Within r2SCAN+U+rVV10, FeAl2Cl8 [No. 12] is found to have a largest spin moment within a sphere of 3.63 μB.
Within r2SCAN, BaYPt2Ga2 [P-3m1] is found to have a formation energy of -1.02 eV/atom.
YPt7Sn2P2 [I4/mmm] was studied in r2SCAN, where its field gradient Vzz (Y) equals -1.61 ×10²¹ V/m², its field gradient's asymmetry (Y) equals 0.00, its field gradient Vzz (Sn) equals -4.46 ×10²¹ V/m², its field gradient's asymmetry (Sn) equals 0.00, its field gradient Vzz (P) equals -3.30 ×10²¹ V/m² and its field gradient's asymmetry (P) equals 0.00.
Fe2PtAu [No. 47] was studied in r2SCAN (remark: metallic, and in good metals electrons carry most of the heat), where its bulk over shear modulus equals 2.33, its longitudinal sound speed equals 4.41 km/s, its transverse sound speed equals 2.30 km/s, its mean sound speed equals 2.58 km/s, its Debye temperature equals 315 K and its minimum lattice thermal conductivity equals 0.85 W/(m K).
Within r2SCAN+rVV10, Ba3Si2N2 [No. 11] is found to have a volume of 25.1 Å³/atom.
Within r2SCAN+rVV10 shifted to the HSE06 gap, SnSbS2Br [No. 11] is found to have a refractive index at long wavelengths of 2.68, an electronic permittivity of 7.19, a refractive index at 589 nm of 3.01, a birefringence at long wavelengths of 0.121, a birefringence at 589 nm of 0.155 and an onset of direct absorption at 1 per μm of 2.25 eV.
Within r2SCAN, RuRh2Pt3 [No. 11] is found to have a states at Fermi level with spin-orbit coupling of 1.32 per eV per atom and a cohesive energy with spin-orbit coupling of 5.35 eV/atom.
Within r2SCAN, Y4PtGa12 [No. 229] is found to have an interband ε2 (0.5 eV) of 115, an interband ε2 (0.75 eV) of 75, an interband ε2 (1 eV) of 46, an interband ε2 (1.25 eV) of 45, an interband ε2 (1.5 eV) of 37 and an interband ε2 (2 eV) of 26.